Simulation summary

r2SCAN meta-GGA predicts that BeRh2Ti in Fm-3m has a ρ of 8.58 g/cm^3, an energy relative to the most stable decomposition products of -80 meV per atom, an atomization energy per atom of 5.71 eV/atom and a N(EF) of 0.08 per eV per atom.
r2SCAN meta-GGA gives CaGeS2 in P21/m a ρ of 2.79 g/cm^3, an energy relative to the most stable decomposition products of 45 meV per atom and an atomization energy per atom of 4.33 eV/atom.
r²SCAN+rVV10 gives Nb3Na2RbO9 in P3c1 a ρ of 4.88 g/cm^3, an energy relative to the most stable decomposition products of 25 meV per atom and an atomization energy per atom of 6.02 eV/atom.
r2SCAN meta-GGA gives BiLaO3 in P21/c a ρ of 7.62 g/cm^3, an energy relative to the most stable decomposition products of 71 meV per atom and an atomization energy per atom of 5.41 eV/atom.
r²SCAN+U predicts that Ni3TeO6 in R3 has a ρ of 6.36 g/cm^3 and an energy relative to the most stable decomposition products of -39 meV per atom.
r2SCAN meta-GGA predicts that Mg2BaGe2 in I4/mmm has a ρ of 4.45 g/cm^3, an energy relative to the most stable decomposition products of -13 meV per atom, an atomization energy per atom of 3.20 eV/atom and a N(EF) of 0.17 per eV per atom.
r2SCAN meta-GGA gives AuRbCs in C2/m a ρ of 3.99 g/cm^3 and an atomization energy per atom of 1.85 eV/atom.
r2SCAN meta-GGA predicts that Zr3P2Te in P63/mmc has a ρ of 6.27 g/cm^3, an energy relative to the most stable decomposition products of 74 meV per atom, an atomization energy per atom of 5.71 eV/atom and a N(EF) of 0.68 per eV per atom.
r2SCAN meta-GGA gives Cu2ZrSc in P4/mmm (without spin polarization) a ρ of 6.39 g/cm^3, an atomization energy per atom of 4.55 eV/atom and a N(EF) of 1.004 per eV per atom.
r2SCAN meta-GGA gives ZnRbSF in P63mc a ρ of 3.82 g/cm^3, an energy relative to the most stable decomposition products of 38 meV per atom and an atomization energy per atom of 3.40 eV/atom.
r2SCAN meta-GGA gives LaRhGeSi in Cmcm a ρ of 7.14 g/cm^3, an atomization energy per atom of 5.48 eV/atom and a N(EF) of 0.438 per eV per atom.
r²SCAN+rVV10 predicts that CaAuSi in P63/mmc has a ρ of 6.79 g/cm^3, an energy relative to the most stable decomposition products of 51 meV per atom, an atomization energy per atom of 4.31 eV/atom and a N(EF) of 0.43 per eV per atom.
r²SCAN+rVV10 predicts that BeYCsSe3 in Cmcm has a ρ of 4.53 g/cm^3, an energy relative to the most stable decomposition products of 18 meV per atom and an atomization energy per atom of 4.51 eV/atom.
r2SCAN meta-GGA gives MgLi2Si in F-43m a ρ of 1.71 g/cm^3, an energy relative to the most stable decomposition products of 18 meV per atom and an atomization energy per atom of 2.65 eV/atom.
r²SCAN+rVV10 gives CsBi2ClF6 in Amm2 a ρ of 6.39 g/cm^3, an energy relative to the most stable decomposition products of 44 meV per atom and an atomization energy per atom of 3.82 eV/atom.
r2SCAN meta-GGA predicts that Li2LuPd2 in I4/mmm has a ρ of 7.90 g/cm^3, an atomization energy per atom of 3.74 eV/atom and a N(EF) of 0.386 per eV per atom.